First-principles data

Au2CdSiTe4 (space group I-42m); HSE06; theoretical smallest valence-to-conduction band gap at the same k-point: 0.374 eV; orientationally averaged effective hole mass (harmonic average): 0.094 mₑ
RbKZnSn (space group P2₁/m), (001) biaxial strain, ε = +2.4%; HSE06 (remark: doubtful: the k-points may have missed a band edge, or a crossing of bands); theoretical smallest valence-to-conduction band gap at the same k-point: 0.986 eV